Calculated properties

We ran PW91 on scandium sesquioxide (C2/m, #12) (remark: doubtful: it includes the strain energy of another functional's geometry) and found that its ΔH_f is -3.57 eV per atom. In the lab, Sc2O3 (cubic, Ia-3) shows a formation enthalpy of -1908 kJ/mol (298 K).